Computed values

Calculations on W₂SeTe₃ (#156) with GW (G0W0@PBE) yield a theoretical band-gap energy of 1.0 eV.